Formula, Symmetry, Functional, Remark, Energy difference ΔE with respect to the Cmcm phase [meV/atom]
Si, Ia-3, PBEsol, doubtful: it includes the strain energy of another functional's geometry, 29.05